Computed values

* Cu2Pd3W in P4/mmm, substitutional silver impurity at the copper site, 1 in 8: SevenNet-l3i5 (machine-learned potential) substitution energy 0.3 eV
* AgAl3Ti2 in C2/m, substitutional copper impurity at the silver site, 1 in 6: PET-OMat-S (machine-learned potential) substitution energy -0.3 eV
* Ni2SnTi in Fm-3m, substitutional tantalum impurity at the titanium site, 1 in 8: PET-MAD-S 1.6 (machine-learned potential) substitution energy 0.9 eV
* Sc2MnS4 in I41/amd, In substituting for Sc, 1 in 8: r2SCAN (remark: not the ground state) substitution energy 3.8 eV
* ordered Cd0.4Hg0.6S0.6Se0.4 in Imm2, substitutional antimony impurity at the selenium site (site 2 of 2), 1 in 6: HSE06 substitution energy 2.2 eV
* AtBa2FO in C2/m, substitutional potassium impurity at the barium site (5-fold site), 1 in 12: HSE06 (remark: doubtful: it includes the strain energy of another functional's geometry) substitution energy 4.2 eV
* ordered HfSe1.4Te0.6 in P3m1, substitutional tin impurity at the hafnium site (site 5 of 5), 1 in 15: r²SCAN+D3(BJ) (remark: doubtful: it includes the strain energy of another functional's geometry) substitution energy 3.5 eV
* GaIn5P6 in P1, substitutional sulfur impurity at the phosphorus site (site 2 of 3), 1 in 18: MACE-MPA-0 (machine-learned potential) substitution energy -0.3 eV
* C4MoTiZr2 in R3m, substitutional boron impurity at the carbon site (next to 3 Mo and 3 Zr), 1 in 16: PET-OMAD-S (machine-learned potential) substitution energy 0.1 eV
* Ti6PdAu in Pm-3, Li substituting for Pd, 1 in 4: TM (remark: doubtful: it includes the strain energy of another functional's geometry) substitution energy 2.7 eV
* IrLa2Mg4Rh in Amm2, substitutional calcium impurity at the magnesium site (next to 2 Ir, 5 La, 4 Mg and 1 Rh), 1 in 12: r2SCAN substitution energy 0.5 eV
* CrNTa in P31m, substitutional carbon impurity at the nitrogen site (site 2 of 2), 1 in 9: BEEF-vdW substitution energy 0.6 eV
* CdZn4SeTe4 in Cm, Ag substituting for Cd, 1 in 5: N12 (remark: doubtful: it includes the strain energy of another functional's geometry) substitution energy 1.3 eV
* La5NS4 in C2/m, Zr substituting for La (site 2 of 3), 1 in 15: HSE06 (remark: doubtful: it includes the strain energy of another functional's geometry) substitution energy 1.1 eV
* AlBa2Te4 in P2_1/m, substitutional arsenic impurity at the tellurium site (site 1 of 3), 1 in 16: optPBE-vdW (remark: doubtful: it includes the strain energy of another functional's geometry) substitution energy 1.7 eV
* ordered inverse spinel magnesium orthotitanate, substitutional vanadium impurity at the magnesium site (6-fold site), 1 in 8: PBEsol substitution energy 1.7 eV